Formula & Space group & System & Method & Remark & Ionization potential [eV] & experiment \\
\hline
orthorhombic SrMgGe & Pnma & (001) surface, 4.2 Å film & r²SCAN+D3(BJ) & - & 2.28 & - \\
orthorhombic Tl$_2$Cu$_2$SnSe$_4$ & Fmm2 & (110) surface, 4.0 Å film & hybrid DFT (HSE06) & - & 5.73 & - \\
Cu2CdSiS3Se & Cm & (010) surface, 11.6 Å film & r²SCAN+D3(BJ)-ATM & - & 5.71 & - \\
tetragonal Ag$_2$CuPS$_4$ & I$\bar{4}$ & (100) surface, 13.8 Å film & DFT (PBEsol) & - & 5.68 & - \\
W2S3Se & Pc & sheet, 2 layers & rVV10 & doubtful & 4.85 & - \\
rhombohedral Ta$_2$Cr$_2$O$_{11}$ & R$\bar{3}$m & 2D sheet, 2 layers & N12-SX & - & 9.47 & - \\
cubic NaCrF$_6$ & Fm$\bar{3}$m & (001) surface, 4.1 Å film & DFT (LDA) & - & 7.39 & - \\
orthorhombic Ba$_5$Sb$_4$ & Cmce & (001) surface, 18.0 Å film & DFT (PBEsol) & - & 2.50 & - \\
trigonal SrBeSbH & P3m1 & (11$\bar{2}$0) surface, 4.2 Å film & hybrid DFT (HSE06) & - & 4.62 & - \\
monoclinic Cs$_2$SiH$_2$F$_4$ & C2/m & (010) surface, 11.8 Å film & optB88-vdW & - & 5.92 & - \\
rhombohedral Ga$_2$Al$_3$PAs$_4$ & R3m & (11$\bar{2}$0) surface, 4.0 Å film & hybrid DFT (HSE06) & - & 6.03 & - \\
orthorhombic Rb$_2$PdO$_2$ & Cmc2$_1$ & (010) surface, 16.8 Å film & WC & - & 1.33 & - \\
SnS & Cmc21 & sheet, 1 layer & hybrid DFT (HSE06) & - & 5.12 & SnS (Pnma): ionisation energy 4.71 eV (single crystal, 300 K, XPS) \\
HfS$_2$ (hafnium disulfide) & - & 2D sheet & vdW-DF2 & - & 6.77 & - \\
trigonal NaAg$_2$TlSe$_2$ & P$\bar{3}$m1 & (11$\bar{2}$0) surface, 4.5 Å film & HISS+SOC & - & 4.93 & - \\
monoclinic BaO$_6$Br$_2$ & C2/c & (110) surface, 12.3 Å film & DFT (r2SCAN) & - & 6.92 & - \\
GaAl4N2P3 & I-4m2 & (100) surface, 7.2 Å film & r²SCAN+D3(BJ) & - & 4.79 & - \\
monoclinic Sc$_4$GeO$_8$ & C2/m & (100) surface, 10.1 Å film & DFT (r2SCAN) & - & 8.58 & - \\
monoclinic ScSb$_5$Se$_6$Te$_3$ & Cm & 2D sheet, 1 layer & rVV10 & doubtful & 5.01 & - \\
monoclinic CdHgZnS$_3$ & P2$_1$ & (100) surface, 12.0 Å film & DFT (r2SCAN) & - & 6.09 & - \\
tetragonal YCuOSe & P4/nmm & (100) surface, 9.6 Å film & mBEEF & - & 3.85 & - \\
Hg3SSe2 & Cmc21 & (100) surface, 6.4 Å film & hybrid DFT (HSE06) & - & 6.17 & - \\
LaVO$_3$ (lanthanum vanadite) & - & (100) thin film, about 8 Å thick, with Se for the outermost O & hybrid DFT (HSE06) & - & 6.71 & - \\
cubic Ca$_2$NH (calcium nitride hydride) & Fd$\bar{3}$m & (001) surface, 12.5 Å film & DFT (PBEsol) & - & 3.07 & - \\